Simulation summary

[r²SCAN with hybrid band edges] amorphous Ti1O1.22N0.52 on 4H-SiC (remark: a learned potential made the glass; this method failed a lab check: barrier for electrons): electron barrier = -0.829 eV
[r²SCAN] Ca3Ir on amorphous ZrO2 (remark: a learned potential made the glass; this method failed a lab check: effective work function on HfO₂): effective work function = 3.57 eV
[r²SCAN] intermetallic PdInSn(111) surface (Fmmm): surface energy = 0.68 J/m2
[r²SCAN+rVV10] InAs(110) covered by InGaAs2(100) [zincblende (110)]: work of separation = 1.46 J/m², shortest distance across = 2.47 Å, interface dipole = 0.186 eV